Computed values

Formula & Theory & Remark & Result \\
\hline
Na(110)/rock salt-type KBr(001) interface & r²SCAN+rVV10 with HSE06 band edges & - & electron barrier 0.947 eV \\
MoSi₂(110) contact to 1L-SnS₂ & r²SCAN+rVV10 with HSE06 band edges & the sheet didn't stay whole; this method failed a lab check: a barrier's change between two contacts, against spectra & electron barrier 0.221 eV; hole barrier 2.24 eV \\
Ag(111) [Fm-3m]/ErNiSb(110) [F-43m] & r²SCAN+rVV10 with HSE06 band edges & this method failed a lab check: a barrier's change between two metals on one substrate; 4f levels left out & electron barrier 0.206 eV; hole barrier 0.192 eV \\
Li(100) [Im-3m]/NiSi₃P₄(102) [I-42m] & r²SCAN+rVV10 with HSE06 band edges & this method failed a lab check: a barrier's change between two metals on one substrate & electron barrier 0.513 eV; hole barrier 0.399 eV \\
a-Hf₀.₆Y₀.₄O₁.₈/GaN & r²SCAN with hybrid band edges & a learned potential made the glass; this method failed a lab check: barrier for electrons & electron barrier 1.65 eV \\
CoSi₂(111) [Fm-3m]/Li₂O(111) [Fm-3m] & r²SCAN+rVV10 with HSE06 band edges & this method failed a lab check: a barrier's change between two metals on one substrate & electron barrier 5.45 eV; hole barrier 1.22 eV \\
NiSi/Ga₂AsP(001) & r²SCAN with HSE06 band edges & this method failed a lab check: a barrier's change between two contacts on one III–V crystal; this method failed a lab check: a barrier's change between two nitrides or other such compounds on Si or Ge & electron barrier 1.02 eV; hole barrier 0.786 eV \\
Au(110) contact to 1L-GaTe & r²SCAN+rVV10 with HSE06 band edges & this method failed a lab check: a barrier's change between two contacts, against spectra & electron barrier 0.589 eV; hole barrier 1.53 eV \\